Computed values

Crystal  System  Theory  Remark  Result
ligand dissociation step AlH₂(Me-amd)(ad) → AlH₂(ad) + Me-amd(ad) on copper (111)  Me-amd: N,N'-dimethylacetamidinate  rev-vdW-DF2  DFT didn't follow the whole path; a reactant or product has no intact minimum  TS Al···N distance (bond cleavage) 3.81 angstrom; imaginary frequency of the transition state (magnitude, rigid slab) 35 cm^-1; Q_ads^TS (Bader, net) 0.12 e
amorphous SiO₂ surface bearing 4.1 OH per square nanometre  etch step (*O)2SiF2 + HF(g) + HF(g) → (*O)SiF3 + *OH + HF(g) (HF breaking the Si-O back bond, with a second HF as the proton's relay), starting geometry around one Si atom: Si-F bonds of 1.58 and 1.58 Å, Si-O bonds of 1.59 and 1.61 Å, in a cell of 1.45 nm²  transition-state theory on ωB97M-V//r2SCAN+rVV10 with a CCSD(T) cluster correction  r2SCAN+rVV10 missed its lab check on barriers; one patch of a glass that a learned potential made; one site of one small amorphous model; the reference surface relaxed to a lower form; the surface is metastable, as it has a lower form  log10 of the rate constant (s⁻¹) from the adsorbed state at 25 °C -5.0; log10 of the rate constant (s⁻¹) from the adsorbed state at 250 °C 1.9; log10 of the rate constant (s⁻¹) from the adsorbed state at 600 °C 5.5